Computed values

| crystal | space group | theory | volume per atom [Å³ per atom] |
|---|---|---|---|
| Ti2CS2 | I4/mmm | r²SCAN+rVV10 | 17.7 |